PBE+D3(BJ) predicts that rhombohedral Al₄P₃As(112̄0) (R3m, No. 160) (7.9 Å slab) (remark: doubtful: it includes the strain energy of another functional's geometry) has an E_surf of 1.06 J/m2. PET-OMAD-S (machine-learned potential) gives the (010) surface of TaW (Cmmm) (6.9 Å film) an E_surf of 3.02 J/m2. LDA gives orthorhombic Nb₂AsP(010) (Imm2, No. 44) (3.4 Å slab) (remark: doubtful: it includes the strain energy of another functional's geometry) an E_surf of 2.21 J/m2. PBE predicts that rhombohedral ZrMgSb₂(112̄0) (R3̄m, No. 166) (8.1 Å slab) has an E_surf of 0.73 J/m2. SevenNet-0 (machine-learned potential) predicts that hexagonal NbTaC₂(112̄0) (P6̄m2, No. 187) (5.6 Å slab) has an E_surf of 2.02 J/m2. PBE+D3 predicts that orthorhombic CuK₂As(010) (Cmcm, No. 63) (7.6 Å slab) (remark: doubtful: it includes the strain energy of another functional's geometry) has an E_surf of 0.72 J/m2. PET-MAD-S 1.6 (machine-learned potential) predicts that the (001) surface of wolframite-type ScTaO4 (P2/c) (10.2 Å film) has an E_surf of 1.52 J/m2. PBEsol gives trigonal ZnMgO₂(112̄0) (P3m1, No. 156) (8.2 Å slab) an E_surf of 1.24 J/m2. PBEsol predicts that wurtzite ZnS(101̄0) (9.8 Å slab) has an E_surf of 0.48 J/m2. r²SCAN+rVV10 predicts that tetragonal NbTi₂N₃(001) (I4/mmm, No. 139) (12.8 Å slab) (remark: doubtful: it includes the strain energy of another functional's geometry) has an E_surf of 1.87 J/m2. PBE gives half-Heusler NiScSb(110) (F4̄3m, No. 216) (4.3 Å slab) (remark: doubtful: it includes the strain energy of another functional's geometry) an E_surf of 1.27 J/m2. SCAN predicts that monoclinic Ge₄Si₃C(010) (Cm, No. 8) (3.8 Å slab) (remark: doubtful: it includes the strain energy of another functional's geometry) has an E_surf of 0.76 J/m2. PBEsol+D3(BJ) predicts that tetragonal GaMgN(100) (P4/nmm, No. 129) (4.8 Å slab) (remark: doubtful: it includes the strain energy of another functional's geometry) has an E_surf of 2.02 J/m2. In experiments on SiO2 (phase not stated), the mean surface energy is 0.3 J/m². non-SCC DFTB (tight binding) gives the (100) facet of stishovite (SiO₂) (8.5 Å slab) an E_surf of 0.87 J/m2. As measured, Co (phase not stated) has a mean surface energy of 2.282 J/m² (high temperature, printed temperature unit doubtful). PET-OMat-S (machine-learned potential) gives dhcp Co(0001) (P6₃/mmc, No. 194) (9.9 Å slab) an E_surf of 2.07 J/m2. When Ti (P63/mmc) is measured, the mean surface energy is 1.7 J/m². PBE predicts that the (11-20) surface of α-Ti (P63/mmc) (4.3 Å film) (remark: doubtful: it includes the strain energy of another functional's geometry) has an E_surf of 1.84 J/m2. r2SCAN predicts that rhombohedral AlZnScO₄(112̄0) (R3m, No. 160) (4.8 Å slab) has an E_surf of 1.50 J/m2. PBE+D3 gives trigonal GaIn₂P₃(112̄0) (P3m1, No. 156) (4.1 Å slab) (remark: doubtful: it includes the strain energy of another functional's geometry) an E_surf of 0.68 J/m2. BLYP gives orthorhombic Ni₂GeSi(010) (Pmc2₁, No. 26) (5.6 Å slab) (remark: doubtful: it includes the strain energy of another functional's geometry) an E_surf of 1.48 J/m2. PBE+D3 gives orthorhombic Al₃P₂As(010) (Imm2, No. 44) (17.6 Å slab) (remark: doubtful: it includes the strain energy of another functional's geometry) an E_surf of 1.13 J/m2. PET-OMat-S (machine-learned potential) predicts that orthorhombic NiTiSi₂(100) (Pmn2₁, No. 31) (3.8 Å slab) has an E_surf of 1.43 J/m2. r²SCAN+D3(BJ)-ATM predicts that trigonal Be₂HgCdS₄(112̄0) (P3m1, No. 156) (7.5 Å slab) (remark: doubtful: it includes the strain energy of another functional's geometry) has an E_surf of 0.23 J/m2. WC predicts that orthorhombic Sc₂InN₃(010) (Immm, No. 71) (9.1 Å slab) (remark: doubtful: it includes the strain energy of another functional's geometry) has an E_surf of 1.10 J/m2. PBEsol predicts that orthorhombic MoWNb₂(010) (Cmm2, No. 35) (6.9 Å slab) (remark: doubtful: it includes the strain energy of another functional's geometry) has an E_surf of 3.11 J/m2. vdW-DF2 predicts that the (10-10) surface of NiCdSn2 (P-3m1) (7.3 Å film) has an E_surf of 0.53 J/m2. vdW-DF2 predicts that hexagonal MnSb(101̄0) (P6₃/mmc, No. 194) (10.3 Å slab) (remark: doubtful: it includes the strain energy of another functional's geometry) has an E_surf of 0.48 J/m2. In experiments on Ag (Fm-3m), the mean surface energy is 1.14 J/m² (crystal-vapor). SCC-DFTB (tight binding) gives face-centered cubic Ag(111) (9.4 Å slab) an E_surf of 1.07 J/m2. PBE predicts that the (100) surface of Re2RuPtSi2 (Pmn21) (5.9 Å film) (remark: doubtful: it includes the strain energy of another functional's geometry) has an E_surf of 2.36 J/m2. PET-OMat-S+D3(BJ) (machine-learned potential) predicts that wurtzite InSb(112̄0) (9.2 Å slab) has an E_surf of 0.49 J/m2. r²SCAN+D3(BJ) predicts that rhombohedral GaLuO₃(112̄0) (R3c, No. 161) (10.8 Å slab) (remark: doubtful: it includes the strain energy of another functional's geometry) has an E_surf of 1.59 J/m2. LDA predicts that rutile GeO₂(100) (P4₂/mnm, No. 136) (8.9 Å slab) (remark: doubtful: it includes the strain energy of another functional's geometry) has an E_surf of 1.40 J/m2. PBE predicts that the (010) surface of CSi2N4 (P21/m) (4.1 Å film) (remark: doubtful: it includes the strain energy of another functional's geometry) has an E_surf of 1.90 J/m2.